With PBEsol, we obtain for a (100)-oriented Au4Cu3 surface (space group I4/mmm, no. 139) (7.3 Å film) a surface energy γ of 1.39 J/m^2.